Simulation summary

CuAuIn<sub>2</sub>S<sub>4</sub> (copper gold indium sulfide) (Fmm2) was studied in r2SCAN, where its volume equals 22.8 Å³ per atom.

Within r2SCAN+rVV10 shifted to the HSE06 gap, KCdAuS2 (P2/c) is found to have a refractive index at 589 nm nearly normal to the bc plane of 2.37, a refractive index n for 589 nm light polarised at 4° to the c axis of 2.38 and a n<sub>b</sub>(589 nm) of 2.40.

Er4Rh7Ge6 (Im-3m) was studied in r2SCAN, where its L* (CIELAB colour) equals 80, its a* value equals -3, its CIELAB b* equals 9 and its chroma C* equals 10.

CaMg<sub>3</sub>Ge<sub>2</sub> (calcium magnesium germanide) (C2/m) was studied in r2SCAN, where its volume equals 22.4 Å³ per atom.

Within r2SCAN, Sc<sub>3</sub>Ir<sub>4</sub>P<sub>4</sub> (scandium iridium phosphide) (Immm) is found to have a Drude plasma energy ħΩ_p of 3.36 eV, a Fermi-surface rms average of v<sub>F</sub> of 4.49 ×10⁵ m/s, a ρ·λ of 21.1 ×10⁻¹⁶ Ω m², a smallest principal plasma frequency of 2.10 eV, a maximum plasma frequency of 3.92 eV and a resistivity–mean free path product along the best axis of 16.4 ×10⁻¹⁶ Ω m².

Within r2SCAN+rVV10, CeAg3Cl7 (Cm, #8) is found to have a b-axis hole effective mass of 2.8 m_e, a hole eff. mass (20° from [101]) of 3.2 m_e and a hole effective mass at 26° from the c axis of 6.8 m_e.

Within r2SCAN+rVV10, Rb<sub>3</sub>Y<sub>2</sub>ZrS<sub>6</sub> (rubidium yttrium zirconium sulfide) (C2/m) is found to have an unscreened intraband plasma energy of 2.00 eV, a lowest of the three principal unscreened plasma energies of 1.29 eV, a lowest bulk plasmon energy of 1.04 eV, a spectral width of the transmission window above the plasmon of 2.07 eV, a total solar absorptance of an opaque surface of 79 % and a luminous transmittance T<sub>lum</sub> for a 10 nm thin film of 88 %.

V<sub>3</sub>SCl<sub>7</sub> (Cm) was studied in r2SCAN+U+rVV10, where its in-plane electron effective mass equals 22 m_e, its m<sub>e</sub>* (DOS) equals 14 m_e, its effective DOS N<sub>c</sub> (T = 300 K) equals 1.2e+21 cm⁻³, its CB1–CB2 separation within the CBM spin channel equals 0.00 eV, its m<sub>h</sub> equals 8.2 m_e and its in-plane hole effective mass equals 5.8 m_e.

CaV4O10 (Pmm2) was studied in r2SCAN+U, where its m<sub>e</sub>* (DOS) equals 7.9 m_e, its effective DOS N<sub>c</sub> (T = 300 K) equals 5.6e+20 cm⁻³, its CB1–CB2 separation within the CBM spin channel equals 0.42 eV, its m<sub>h</sub> equals 10 m_e, its hole DOS mass m<sub>dh</sub> equals 8.9 m_e and its effective valence band density of states (300 K) equals 6.7e+20 cm⁻³.

Within r2SCAN, UO<sub>2</sub>Br<sub>2</sub> (Pnma) is found to have a m<sub>e</sub>* (DOS) of 29 m_e, an effective DOS N<sub>c</sub> (T = 300 K) of 3.9e+21 cm⁻³, an energy separation between the two lowest conduction bands of 0.00 eV, a m<sub>h</sub> of 1.3 m_e, a hole DOS mass m<sub>dh</sub> of 1.8 m_e and an effective valence band density of states (300 K) of 5.8e+19 cm⁻³.

ordered Hf<sub>0.5</sub>Ti<sub>2.5</sub>Ru<sub>2</sub> (P4/mmm) was studied in r2SCAN, where its mean interband ε″ (800–2500 nm) equals 34.

TcPO5 (C2/c) was studied in r2SCAN shifted to the HSE06 gap, where its refractive index in the long-wavelength limit equals 2.80, its electronic dielectric constant equals 7.83, its index of refraction at 589 nm equals 4.29, its double refraction at long wavelengths equals 0.437, its optical anisotropy Δn (589 nm) equals 1.782 and its direct absorption edge (α = 1 μm⁻¹) equals 1.27 eV.

Within r2SCAN, Sr<sub>2</sub>Au<sub>4</sub>GaSn<sub>3</sub> intermetallic (P-4m2) is found to have a Sr-4d N(E<sub>F</sub>) per eV per Sr atom of 0.39, an Au-5d N(E<sub>F</sub>) per eV per Au atom of 0.11, a Ga-4s N(E<sub>F</sub>) per eV per Ga atom of 0.13, a Ga-4p N(E<sub>F</sub>) per eV per Ga atom of 0.44, a Sn-5s N(E<sub>F</sub>) per eV per Sn atom of 0.056 and a Sn-5p N(E<sub>F</sub>) per eV per Sn atom of 0.51.

C<sub>17</sub>H<sub>15</sub>BrO<sub>3</sub>S (P-1) was studied in r2SCAN+rVV10 shifted to the HSE06 gap, where its refractive index at 589 nm in a direction 29° from the a axis equals 1.72, its refractive index n for 589 nm light polarised at 24° to the c axis equals 1.85 and its index of refraction at 39° to the b-axis for a wavelength of 589 nm equals 2.02.

Pd<sub>6</sub>Ag<sub>5</sub>Sb (palladium silver antimonide) (Immm) was studied in r2SCAN, where its Pd 4d electron count per atom (filled states) equals 9.5, its barycentre of the filled part of the Pd 4d band referenced to the Fermi energy equals -2.53 eV, its Ag 4d electron count per atom (filled states) equals 9.8, its barycentre of the filled part of the Ag 4d band referenced to the Fermi energy equals -4.34 eV, its Sb 5s electron count per atom (filled states) equals 1.5 and its barycentre of the filled part of the Sb 5s band referenced to the Fermi energy equals -10.40 eV.

TiF<sub>4</sub> (titanium fluoride) (I4/mmm) was studied in r2SCAN+rVV10, where its average electron effective mass equals 1.50 m_e.